First-principles data

1. Fe2IrGa (P4/mmm): r2SCAN meta-GGA formation enthalpy -0.2 eV atom⁻¹
2. Ag2HfGeO5 (Pna2_1): r2SCAN meta-GGA formation enthalpy -1.9 eV atom⁻¹
3. TaSiO4 (P1): r2SCAN meta-GGA formation enthalpy -2.9 eV atom⁻¹
4. Ca2Pd2O5 (R-3m): r2SCAN meta-GGA formation enthalpy -1.5 eV atom⁻¹